DFT results

With r2SCAN+rVV10 shifted to the HSE06 gap, we obtain for C₁₂H₇FO₃ [P1̄] a refractive index at long wavelengths of 1.88, an electronic permittivity of 3.54, a refractive index at 589 nm of 1.97, a birefringence at long wavelengths of 0.634, a birefringence at 589 nm of 0.777 and a Abbe number of 12.

With r2SCAN+rVV10 shifted to the HSE06 gap, we obtain for AgCeFrS₃ [Cmcm] a refractive index at long wavelengths of 2.46, an electronic permittivity of 6.03, a refractive index at 589 nm of 3.05, a birefringence at long wavelengths of 0.333, a birefringence at 589 nm of 0.966 and an onset of direct absorption at 1 per μm of 2.04 eV.

Calculations on K3Li2HgF9 [P-3m1] with r2SCAN shifted to the HSE06 gap yield a refractive index at long wavelengths of 1.96, an electronic permittivity of 3.86, a refractive index at 589 nm of 1.56, a birefringence at long wavelengths of 0.256, a birefringence at 589 nm of 0.791 and an onset of direct absorption at 1 per μm of 1.32 eV.

With r2SCAN shifted to the HSE06 gap, we obtain for Tb(CH₃ON)₂(HCO₂)₃ [C2] a refractive index at long wavelengths of 1.60, an electronic permittivity of 2.57, a refractive index at 589 nm of 1.62, a birefringence at long wavelengths of 0.040, a birefringence at 589 nm of 0.042 and a Abbe number of 51.

With r2SCAN shifted to the HSE06 gap, we obtain for F₆KLi₂Rh [C2/c] a refractive index at long wavelengths of 1.51, an electronic permittivity of 2.29, a refractive index at 589 nm of 1.52, a birefringence at long wavelengths of 0.042, a birefringence at 589 nm of 0.046 and a Abbe number of 56.

Calculations on K₃NpPb₂S₆ [C2/m] with r2SCAN+rVV10 shifted to the HSE06 gap yield a refractive index at long wavelengths of 2.53, an electronic permittivity of 6.40, a refractive index at 589 nm of 2.73, a birefringence at long wavelengths of 0.355, a birefringence at 589 nm of 0.479 and an onset of direct absorption at 1 per μm of 1.47 eV.

With r2SCAN shifted to the HSE06 gap, we obtain for AsFrO₄Sr [P2₁/m] a refractive index at long wavelengths of 1.67, an electronic permittivity of 2.78, a refractive index at 589 nm of 1.69, a birefringence at long wavelengths of 0.026, a birefringence at 589 nm of 0.026 and a Abbe number of 53.

With r2SCAN shifted to the HSE06 gap, we obtain for BeCsF₃ [Pnma] a refractive index at long wavelengths of 1.41, an electronic permittivity of 1.99, a refractive index at 589 nm of 1.42, a birefringence at long wavelengths of 0.006, a birefringence at 589 nm of 0.006 and a Abbe number of 100.

With r2SCAN+rVV10 shifted to the HSE06 gap, we obtain for H₁₈N₆S₇Sb₄Zn [P1̄] a refractive index at long wavelengths of 2.37, an electronic permittivity of 5.59, a refractive index at 589 nm of 2.60, a birefringence at long wavelengths of 0.147, a birefringence at 589 nm of 0.228 and an onset of direct absorption at 1 per μm of 2.63 eV.

Calculations on ordered Na₀.₅Li₀.₅BNH₅ [P1̄] with r2SCAN+rVV10 shifted to the HSE06 gap yield a refractive index at long wavelengths of 1.56, an electronic permittivity of 2.44, a refractive index at 589 nm of 1.58, a birefringence at long wavelengths of 0.012, a birefringence at 589 nm of 0.014 and a Abbe number of 52.

With r2SCAN+rVV10 shifted to the HSE06 gap, we obtain for Br₄InTlZn [P2₁/m] a refractive index at long wavelengths of 2.13, an electronic permittivity of 4.55, a refractive index at 589 nm of 2.23, a birefringence at long wavelengths of 0.107, a birefringence at 589 nm of 0.128 and a Abbe number of 15.

With r2SCAN+U+rVV10 shifted to the HSE06 gap, we obtain for Cl₆InMnPu [P3̄1c] a refractive index at long wavelengths of 1.78, an electronic permittivity of 3.18, a refractive index at 589 nm of 1.82, a birefringence at long wavelengths of 0.022, a birefringence at 589 nm of 0.023 and a Abbe number of 32.

With r2SCAN shifted to the HSE06 gap, we obtain for Cd₂Cl₂F₅K₃ [I4/mmm] a refractive index at long wavelengths of 1.55, an electronic permittivity of 2.40, a refractive index at 589 nm of 1.56, a birefringence at long wavelengths of 0.037, a birefringence at 589 nm of 0.041 and a Abbe number of 55.

With r2SCAN shifted to the HSE06 gap, we obtain for P₂PuRbS₇ [P2₁/c] a refractive index at long wavelengths of 2.07, an electronic permittivity of 4.27, a refractive index at 589 nm of 2.12, a birefringence at long wavelengths of 0.079, a birefringence at 589 nm of 0.092 and a Abbe number of 26.

Calculations on K₂NiS₂ [Immm] with r2SCAN shifted to the HSE06 gap yield a refractive index at long wavelengths of 2.12, an electronic permittivity of 4.49, a refractive index at 589 nm of 2.22, a birefringence at long wavelengths of 0.494, a birefringence at 589 nm of 0.612 and a Abbe number of 14.

Calculations on DyLi₃S₆Sm₂ [C2/m] with r2SCAN shifted to the HSE06 gap yield a refractive index at long wavelengths of 2.34, an electronic permittivity of 5.47, a refractive index at 589 nm of 2.47, a birefringence at long wavelengths of 0.100, a birefringence at 589 nm of 0.121 and a Abbe number of 14.